DFT results

At the DFT-PBEsol level, a neutral Gd-site vacancy (site 2 of 2) in Gd2V2O7 (gadolinium vanadium oxide) in #2 (44-atom supercell) (remark: not the ground state) shows an average outward displacement of the defect's nearest neighbors of 0.214 Å and a maximum displacement of a host atom from its unrelaxed position of 0.621 Å.

According to DFT-r2SCAN, a neutral Cu-site vacancy (next to 2 Al and 10 Cu) in intermetallic Cu7Al in #225 (32-atom supercell) has an average outward displacement of the defect's nearest neighbors of -0.026 Å and a maximum displacement of a host atom from its unrelaxed position of 0.062 Å.

According to DFT-r2SCAN, a neutral In-on-Ba antisite defect in BaIn2Sb (barium indium antimonide) in #99 (32-atom supercell) has an average outward displacement of the defect's nearest neighbors of 0.003 Å and a maximum displacement of a host atom from its unrelaxed position of 0.082 Å.

According to DFT-r2SCAN, a neutral O-site vacancy (10-fold site) in Ba3SiO5 in #215 (36-atom supercell) has an average outward displacement of the defect's nearest neighbors of 0.025 Å and a maximum displacement of a host atom from its unrelaxed position of 0.062 Å.

At the DFT-r2SCAN level, a neutral Ta vacancy (site 2 of 2) in HfTa2Nb3C6 in P3m1 (48-atom cell) shows an average outward displacement of the defect's nearest neighbors of 0.060 Å and a maximum displacement of a host atom from its unrelaxed position of 0.085 Å.

According to DFT-r2SCAN, a neutral C-site vacancy (next to 3 Ta and 3 Y) in Y2Ta2C3 (yttrium tantalum carbide) in #2 (35-atom supercell) has an average outward displacement of the defect's nearest neighbors of 0.069 Å and a maximum displacement of a host atom from its unrelaxed position of 0.146 Å.

At the DFT-r2SCAN level, a neutral P-on-Ga antisite defect (next to 4 P) in Ga3AlP3Sb in #160 (32-atom supercell) shows an average outward displacement of the defect's nearest neighbors of -0.035 Å and a maximum displacement of a host atom from its unrelaxed position of 0.150 Å.

At the r2SCAN+D3(BJ) level, a neutral Sn-site vacancy (site 4 of 5) in Mg3Sn5O8 (magnesium tin oxide) in #6 (32-atom supercell) shows an average outward displacement of the defect's nearest neighbors of 0.444 Å and a maximum displacement of a host atom from its unrelaxed position of 1.659 Å.

According to DFT-r2SCAN, a neutral Li-site vacancy (site 2 of 2) in Li5CrCl8 (lithium chromium chloride) in #65 (28-atom supercell) has an average outward displacement of the defect's nearest neighbors of 0.037 Å and a maximum displacement of a host atom from its unrelaxed position of 0.181 Å.

According to DFT-r2SCAN, a neutral N-site vacancy (site 4 of 6) in Zr2Ti3NbN6 (zirconium titanium niobium nitride) in #25 (48-atom supercell) has an average outward displacement of the defect's nearest neighbors of 0.066 Å and a maximum displacement of a host atom from its unrelaxed position of 0.130 Å.

According to DFT-r2SCAN, a neutral Ga-on-As antisite defect (site 2 of 4) in In3Ga2PAs4 in #8 (30-atom supercell) has an average outward displacement of the defect's nearest neighbors of -0.023 Å and a maximum displacement of a host atom from its unrelaxed position of 0.106 Å.

According to r2SCAN+D3(BJ), a neutral Pt vacancy (next to 2 S, 3 Se and 1 Te) in Pt5S2Se6Te2 in Cm (30-atom cell) has an average outward displacement of the defect's nearest neighbors of 0.090 Å and a maximum displacement of a host atom from its unrelaxed position of 0.240 Å.

According to DFT-r2SCAN, a neutral P-site vacancy (next to 1 Nb and 5 Ta) in TaNbP2 (tantalum niobium phosphide) in #7 (32-atom supercell) has an average outward displacement of the defect's nearest neighbors of 0.017 Å and a maximum displacement of a host atom from its unrelaxed position of 0.065 Å.

At the DFT-r2SCAN level, a neutral Ga vacancy in Mn6FeGaN2 in Fm-3m (40-atom cell) shows an average outward displacement of the defect's nearest neighbors of 0.034 Å and a maximum displacement of a host atom from its unrelaxed position of 0.034 Å.

According to DFT-HSE06, a neutral Cs-on-K antisite defect in Cs2K2CdP2 (cesium potassium cadmium phosphide) in #166 (49-atom supercell) has an average outward displacement of the defect's nearest neighbors of 0.069 Å and a maximum displacement of a host atom from its unrelaxed position of 0.143 Å.

According to DFT-r2SCAN, a neutral O-site vacancy in Ti2AlO (titanium aluminum oxide) in #194 (32-atom supercell) has an average outward displacement of the defect's nearest neighbors of -0.026 Å and a maximum displacement of a host atom from its unrelaxed position of 0.055 Å.